r²SCAN on r²SCAN+rVV10 geometries predicts that a vacuum-separated ZrO2 (110) slab containing 6 cation planes and constructed from the non-centrosymmetric orthorhombic structure (space group Pca2_1) (polar axis c, bare) (remark: not checked against measurements) has a specific surface energy (mean of both faces) of 1.64 J/m2, an energy with respect to the bulk monoclinic (P21/c) phase of 683.5 meV per cation, a relative energy of the parent bulk polymorph, referenced to bulk monoclinic P21/c of 50.0 meV per cation and a magnitude of the vacuum potential step across the slab of 0.00 eV.

LDA on r²SCAN+rVV10 geometries gives Pmn21-HfO2 (polar orthorhombic) as a freestanding (110) slab 5 cation layers thick (indexed on a 3.4 × 5.1 × 3.8 Å cell, with 1 HF taken up on each face per 47 Å² cell) (remark: not checked against measurements) a specific surface energy (mean of both faces, relative to the crystal and free HF at 0 K) of 0.74 J/m2, a relative energy ΔE taking the bulk m-phase (P21/c) and isolated HF at 0 K as zero of 317.2 meV per cation, a relative energy of the parent bulk polymorph, referenced to bulk monoclinic P21/c of 101.0 meV per cation and a total-energy change on adsorption per HF added to the pristine slab (negative if stabilizing) of -2.435 eV.